Calculated properties

aqueous cleavage of the Si-O bond of Si(OH)$_3$-OC$_2$H$_5$ (a cluster model of deposited SiO$_2$) by OH⁻, 3 additional explicit water molecules, 1 M etchant, associative mechanism by PBE0-D3(BJ)/SMD//B3LYP-D4 (remark: this method missed its lab check) → G$_{rel}$ of the reactant complex (RC) at 25 °C, with the infinitely separated reactants set to zero -8.5 kJ/mol, relative Gibbs energy of TS1 (Si-O formation, 25 °C, separated reactants taken as zero) 44.4 kJ/mol, Gibbs free energy of the intermediate (adduct) relative to the separated reactants at 25 °C 20.5 kJ/mol, G(TS2) − G(separated reactants) for the Si–O bond-breaking step at 25 °C 40.1 kJ/mol, G$_{rel}$ of the product complex (25 °C, reference: infinitely separated reactants) -15.9 kJ/mol
wurtzite ZnO(0001) sandwiched between short-circuited N-terminated WN(0001) electrodes, 8 cation layers thick, NiAs-type WN strained to match the film, single domain with abrupt interfaces, layers numbered along the polarization direction by r2SCAN+rVV10 (remark: not checked against measurements; an electrode reconstructed) → out-of-plane polar displacement of cations relative to anions in cation layer 1 0.51 angstrom, out-of-plane polar displacement of cations relative to anions in cation layer 2 0.61 angstrom, out-of-plane polar displacement of cations relative to anions in cation layer 3 0.63 angstrom, out-of-plane polar displacement of cations relative to anions in cation layer 4 0.63 angstrom, out-of-plane polar displacement of cations relative to anions in cation layer 5 0.63 angstrom, out-of-plane polar displacement of cations relative to anions in cation layer 6 0.63 angstrom
GaSb (space group F-43m), recoiling Sb atom, bonded to 4 Ga, 144-atom cell at 0 K, kicked along [0.32 -0.48 1], 26° from pointing at a bonded neighbour, on a line that passes 1.2 Å from the Ga atom 2.4 Å ahead, one trajectory after a recoil of 11.9 eV by r2SCAN molecular dynamics → potential energy relative to the perfect crystal at 7.81 fs 0.61 eV, potential energy relative to the perfect crystal at 10.47 fs 1.13 eV, potential energy relative to the perfect crystal at 16.02 fs 2.64 eV, potential energy relative to the perfect crystal at 25.61 fs 4.72 eV, potential energy relative to the perfect crystal at 33.56 fs 4.36 eV, potential energy relative to the perfect crystal at 52.68 fs 4.51 eV
In-Zn-O in the amorphous phase (In:Zn at. ratio 2:1), O atom (bonded to 1 In and 3 Zn; 3.13 Å from the defect) at an O vacancy (charge 0; the missing O was bonded to 1 In and 3 Zn; nearest metals Zn at 1.9 Å, In at 2.2 Å, Zn at 2.3 Å, Zn at 2.3 Å and In at 3.3 Å) by HSE06 on r2SCAN geometries (remark: such values missed their lab check; a learned potential made the glass; includes a lasting rearrangement of the glass) → ¹⁷O quadrupolar coupling constant C_Q 2.70 MHz
H-terminated Ge(110) (one H per surface Ge atom), etch step (*Ge)(*GeH)2GeH + HBr(g) → (*GeH)2GeHBr + *GeH (HBr breaking the Ge-Ge back bond), A$_{cell}$ = 1.36 nm² by r2SCAN+rVV10 → change in surface-normal dipole per cell at the TS vs. the pre-reaction surface (outward positive) -0.32 e Å, q$_{Hirshfeld}$(reacting Br, TS) -0.15 e, q$_{Hirshfeld}$(reacting H, TS) -0.03 e, change in outward dipole moment per cell from the initial surface to the adsorbed products -0.16 e Å
calcium and hafnium co-doped AlN, hexagonal BN-like polymorph with planarity enforced, 16.7% and 16.7% of cation sites respectively, film constrained in plane to the (0001) net of the wurtzite phase, equibiaxial strain +2%, alloy modeled by one Al$_{32}$Ca$_8$Hf$_8$N$_{48}$ SQS by DFT-PBEsol (remark: not checked against measurements) → lattice constant a 3.369 angstrom, c-axis lattice constant 4.518 angstrom
B4 zinc(II) oxide, Tc on the Zn site, ground-state structure at each charge state q by DFT-HSE06 (remark: not checked against measurements) → ΔE$_f$ (q = +3, E$_F$ = E$_{VBM}$) at a hydrostatic volume change ΔV/V$_0$ = -1.5% 228 meV, ΔE$_f$ (q = +3, E$_F$ = E$_{VBM}$) at a hydrostatic volume change ΔV/V$_0$ = +1.5% -229 meV, formation energy at -2% (001) biaxial strain relative to the unstrained crystal, charge state +3, Fermi level at the valence band maximum 481 meV, formation energy at +2% (001) biaxial strain relative to the unstrained crystal, charge state +3, Fermi level at the valence band maximum -536 meV, formation enthalpy change of the defect in charge state +3 with uniaxial loading along [100] to -1% strain, preferred orientation, Fermi energy at the valence-band edge 121 meV, formation enthalpy change of the defect in charge state +3 with uniaxial loading along [100] to +1% strain, preferred orientation, Fermi energy at the valence-band edge -25 meV
Y:HfO$_2$ in the antipolar Pbca phase, 12.5 cation% Y, with compensating V_O on 3.12% of O sites, epitaxial constraint: polar phase (111), biaxial strain +2%, orientation of lowest energy for this phase, 1 SQS, Hf$_{28}$Y$_4$O$_{62}$ by DFT (LDA) (remark: not checked against measurements) → relative energy with respect to the ferroelectric Pca2_1 film -10.7 meV per formula unit